Simulation summary

[WC] rhombohedral NiHgF6 (R-3), Ga replacing Hg, sublattice concentration 1/4: total magnetic moment per cell = 1 μB, maximum atom-resolved spin moment = 0.285 μB
[TM] orthorhombic CsRbMgSn (Amm2), neutral Mg on the Sn site (site 1 of 2), periodic cell with 32 atoms (remark: doubtful: the moment doesn't fit the electron count, so bands are partly filled on this k-mesh): total magnetic moment per cell = 1.5 μB, maximum atom-resolved spin moment = 0.058 μB